At the r2SCAN meta-GGA level, Cs2Sn2O3 (Pmmn, no. 59) shows a formation energy from the elements of -1.57 eV atom⁻¹.
According to r²SCAN+rVV10, GaBF4 (Pbcn, no. 60) has a formation energy from the elements of -2.63 eV atom⁻¹.